Simulation summary

r2SCAN on HSE06 geometries run on monoclinic zirconium oxide, substitutional lanthanum on the zirconium site adjacent to substitutional scandium on the zirconium site, charge -1, spin 1/2, about C1 symmetry, nucleus: Zr with 7 O at 2.03 to 2.35 Å, 3.84 Å from the atom with the most spin (remark: this charge is never the stable one; the isotropic part lacks core polarization; in a test radical the isotropic part was over 25% off the all-electron value) finished: anisotropic component (A∥ − A_iso)/2 of the ⁹¹Zr hyperfine tensor = -2.43 MHz